First-principles data

Task: estimate the DD-RSH-CAM result for an Er dopant on a Mg site (ErMg) in MgZn3Se4 (P-43m, cubic) (an ordered alloy).
Answer: nearest-neighbour Er–Se distance, charge state +1 2.68 angstrom and off-center displacement of Er (charge state +1) 0.01 angstrom